Calculated properties

| Formula | Space group | Functional | Mixing enthalpy with respect to C2/m Sr5CaO6 and C2/m Ba5CaO6 [meV atom⁻¹] |
|---|---|---|---|
| Ba4SrCaO6 | C2/m | DFT-r2SCAN | 11.26 |